DFT results

DyAl$_{2}$PBr$_{6}$ (space group P3) / r2SCAN+rVV10 / ρ 4.19 g/cm^3 / energy above the convex hull of competing phases 67 meV/atom
LiScCo$_{2}$Pd$_{2}$Sn$_{2}$ (space group P4mm) / DFT-r2SCAN / ρ 8.31 g/cm^3 / energy above the convex hull of competing phases 92 meV/atom / E$_{coh}$ 4.18 eV per atom / electronic DOS g(E$_{F}$) 0.39 per eV per atom
lanthanum cobaltate (LaCoO$_{3}$) (space group Pnma) / r2SCAN+U / ρ 7.09 g/cm^3 / energy above the convex hull of competing phases -28 meV/atom; vs expt.: LaCoO3 (R-3c): density 7280 kg/m³, or 7.28 g/cm³ (298 K, from lattice constants)
In$_{2}$C (space group P$\bar{3}$) / DFT-r2SCAN / ρ 6.00 g/cm^3 / E$_{coh}$ 4.09 eV per atom / electronic DOS g(E$_{F}$) 0.36 per eV per atom
Cr$_{2}$Se$_{2}$S (space group Pna2$_{1}$) / r2SCAN+rVV10 / ρ 5.34 g/cm^3 / energy above the convex hull of competing phases 62 meV/atom / E$_{coh}$ 4.04 eV per atom
Mg$_{3}$Sb$_{2}$S (space group P$\bar{6}$m2) / rev-vdW-DF2 / ρ 3.34 g/cm^3 / energy above the convex hull of competing phases 231 meV/atom / electronic DOS g(E$_{F}$) 0.29 per eV per atom
ZnScInSe$_{4}$ (space group C2/c) / r2SCAN+rVV10 / ρ 4.98 g/cm^3 / energy above the convex hull of competing phases 14 meV/atom / E$_{coh}$ 3.94 eV per atom
CuMoO3 (space group C2/c) / r2SCAN+rVV10 / ρ 5.95 g/cm^3 / energy above the convex hull of competing phases 53 meV/atom / E$_{coh}$ 5.36 eV per atom
Ag$_{2}$MgSnSe$_{4}$ (space group I$\bar{4}$2m) / r2SCAN+rVV10 / ρ 5.19 g/cm^3 / energy above the convex hull of competing phases 32 meV/atom / E$_{coh}$ 3.35 eV per atom
magnesium metagermanate ilmenite / DFT-r2SCAN / ρ 4.96 g/cm^3 / energy above the convex hull of competing phases 9 meV/atom / E$_{coh}$ 5.16 eV per atom; vs expt.: density 4.97 g/cm³ (ilmenite)
GdAc$_{5}$O$_{8}$ (space group P3m1) / DFT-r2SCAN / ρ 8.52 g/cm^3 / energy above the convex hull of competing phases 47 meV/atom / E$_{coh}$ 6.57 eV per atom
Cu$_{3}$CdO$_{4}$ (space group Pm$\bar{3}$n) / r2SCAN+U / ρ 7.13 g/cm^3